DFT results

1. InAgGeO4(100) surface in I-4, 10.8 Å film: hybrid DFT (HSE06) IP 8.16 eV
2. Al2Si2O7(010) surface in P2_1/c, 9.3 Å film: PBEsol+D3(BJ) IP 7.79 eV
3. AsP3 in Pm, 2D form, 3 layers: DFT (r2SCAN) (remark: doubtful) IP 5.08 eV
4. SnCaBa(010) surface in Pnma, 10.5 Å film: MS1 IP 2.86 eV
5. NiYb2BaO5(100) surface in Immm, 3.7 Å film: optPBE-vdW (remark: 4f levels left out) IP 3.88 eV
6. H2MnOCl2(100) surface in Pnma, 13.3 Å film: HSE12 IP 7.27 eV
7. Zn2Ca2SiGe(11-20) surface in P-6m2, 8.4 Å film: hybrid DFT (HSE06) IP 3.80 eV
8. Li4NaNBr2(11-20) surface in R-3m, 9.5 Å film: DFT (r2SCAN) IP 3.46 eV
9. Mo3W2S10 in Cm, 2D form, 2 layers: rVV10 (remark: doubtful) IP 5.56 eV
10. HfY2MgO6(010) surface in P2_1/c, 11.3 Å film: r2SCAN+D3(BJ) IP 6.12 eV
11. ZrSe2Cl2, 2D form: v2-sregTM IP 6.05 eV
12. wurtzite CdTe(10-10) surface in P6_3mc, 4.0 Å film: DFT (LDA) IP 5.62 eV [experimental value: CdTe (F-43m): ionisation energy = 5.8 eV]
13. PtZr2Si2(100) surface in P4/mbm, 6.3 Å film: DFT (r2SCAN) IP 3.82 eV
14. BiZnFr, (11-20)-oriented film, about 9 Å thick: BEEF-vdW IP 3.60 eV
15. Ga4InAs5(100) surface in I-4m2, 8.1 Å film: vdW-DF3-opt1 IP 5.08 eV
16. Pt2SSe2Te in P2_1, 2D form, 3 layers: r2SCAN+rVV10 (remark: doubtful) IP 5.82 eV
17. CoPSe in Pca21, (100) surface, 11.0 Å film: DFT (r2SCAN) IP 5.23 eV
18. CuBa2Ge2O7(100) surface in P-42_1m, 12.7 Å film: HISS IP 5.68 eV
19. CdBe4Te5(100) surface in I-4m2, 8.1 Å film: HISS+SOC IP 5.50 eV
20. CoY2MgO6(11-20) surface in R-3, 10.8 Å film: hybrid DFT (HSE06) IP 7.15 eV
21. HCdOF(010) surface in Pmn2_1, 11.0 Å film: DFT (LDA) IP 7.09 eV
22. orthorhombic perovskite ScYO3(001) surface, 10.8 Å film: DFT (PBEsol) IP 5.62 eV
23. Ga5InTe4S2 in Cm, 2D form, 1 layer: r2SCAN+D4 (remark: doubtful) IP 5.56 eV
24. InAg2BS4(100) surface in I-4, 5.5 Å film: HISS IP 6.25 eV
25. Ga5As2Sb3(100) surface in I-4m2, 4.2 Å film: DFT (r2SCAN) IP 4.93 eV
26. CuKO2, (100)-oriented film, about 9 Å thick, with Rb for the outermost K: hybrid DFT (HSE06) IP 4.68 eV
27. Hf5Se6Te4 in Cm, 2D form, 2 layers: HSE06+D3(BJ) (remark: doubtful: this k-mesh is coarse for a metal) IP 5.16 eV
28. BaCuSbSe3 in P21/m, (010) surface, 6.2 Å film: DFT (r2SCAN) IP 4.23 eV
29. Pt2MnSe6 in C2/m, 2D form, 1 layer: hybrid DFT (HSE06) IP 5.67 eV
30. RbK2Cl3 in Immm, (010) surface, 12.7 Å film: DFT (r2SCAN) IP 6.42 eV
31. La2NBi in P4/nmm, (100) surface, 4.8 Å film: BLYP IP 2.49 eV
32. Cd3Mg2STe4(010) surface in Cm, 6.7 Å film: HISS+SOC IP 6.11 eV